DFT results

r2SCAN+D3(BJ) predicts that AlB2N2P in Cm (-0.5% biaxial strain in the (001) plane) has an a-axis length of 12.89 Å, a b lattice parameter of 2.934 Å, a cell parameter along the c axis of 8.716 Å, a volumetric mass density of 2.671 g/cc, a mean nearest-neighbor separation of 1.618 Å and a d_min(P–first shell) of 1.803 Å.